{"formula": "HfSiO4", "sg": "I41/amd", "case": "K on Hf's site", "xc": "r2SCAN with HSE06 band edges + a polaron self-interaction correction", "zero-phonon energy for electron capture at a centre of charge -2 [eV]": 5.30, "reorganisation energy λ for electron capture by a centre of charge -2 [eV]": 1.33, "mean phonon energy ħω for electron capture at q = -2 [meV]": 73, "Huang–Rhys factor (lower bound) for electron capture in the -2 charge state": 18.2, "classical electron capture barrier for charge state -2 [eV]": 2.97, "free-to-bound emission linewidth at 300 K (electron capture in charge state -2) [eV]": 0.78}
{"formula": "cubic MgZn3Se4 (magnesium zinc selenide)", "sg": "P-43m", "case": "potassium incorporated on the magnesium sublattice (K_Mg), alloy with an ordered atomic arrangement", "xc": "r2SCAN with HSE06 band edges + a polaron self-interaction correction", "remark": "this method missed its lab check on levels", "zero-phonon energy for electron capture at a centre of charge 0 [eV]": 1.72, "reorganisation energy λ for electron capture by a centre of charge 0 [eV]": 0.31, "mean phonon energy ħω for electron capture at q = 0 [meV]": 21, "Huang–Rhys factor (lower bound) for electron capture in the 0 charge state": 15.1, "classical electron capture barrier for charge state 0 [eV]": 1.57, "free-to-bound emission linewidth at 300 K (electron capture in charge state 0) [eV]": 0.31}
{"formula": "YAG (Y3Al5O12)", "case": "niobium incorporated on the aluminum sublattice (Nb_Al), substitutional site 16a, coordination number 6 with O ligands, mean bond length at the site 1.92 Å", "xc": "DFT-HSE06", "ZPL energy for hole capture by the +1 charge state [eV]": 3.75, "reorganization energy for hole capture by the q = +1 defect [eV]": 1.16, "average vibrational quantum for hole capture by a center of charge +1 [meV]": 85, "lower bound on the Huang–Rhys factor S for hole capture in charge state +1": 13.7, "classical energy barrier for hole capture by multiphonon emission at charge +1 [eV]": 1.45, "emission peak energy for radiative hole capture in charge state +1 [eV]": 2.59}
{"formula": "cubic Ga3AlP4 (gallium aluminum phosphide)", "sg": "P-43m", "case": "tantalum incorporated on the gallium sublattice (Ta_Ga), alloy with an ordered atomic arrangement", "xc": "DFT-HSE06", "zero-phonon energy for electron capture at a centre of charge +1 [eV]": 1.28, "reorganisation energy λ for electron capture by a centre of charge +1 [eV]": 0.13, "mean phonon energy ħω for electron capture at q = +1 [meV]": 40, "Huang–Rhys factor (lower bound) for electron capture in the +1 charge state": 3.1, "classical electron capture barrier for charge state +1 [eV]": 2.65, "E_em (radiative e⁻ capture, initial charge +1) [eV]": 1.15}